| crystal | space group | system | functional | result |
|---|---|---|---|---|
| CaRhO<sub>6</sub>Br | P312 | - | HSE06 hybrid DFT | computed E<sub>g</sub> 2.60 eV |
| W<sub>3</sub>VS<sub>7</sub>Te | P3m1 | alternating spin-up and spin-down (10-10) planes | rev-vdW-DF2 | mass per unit volume 7.090 g/cm³; mean NN distance 2.426 Å |
| FeNiSi | P6<sub>3</sub>/mmc | - | GGA-PBEsol | atomic volume 10.7 Å³ per atom |
| RaCr<sub>2</sub>Bi<sub>2</sub> | I4/mmm | under biaxial strain of +2% in the (110) plane, other dimensions fixed | HSE06 hybrid DFT | computed E<sub>g</sub> 0.00 eV |